Simulation summary

Task: estimate the BEEF-vdW result for Pt2Si [#189].
Answer: theoretical E_gap 0.00 eV

Task: estimate the DFT (PBEsol) result for Sc2O2Se [Immm].
Answer: enthalpy of formation -3.02 eV per atom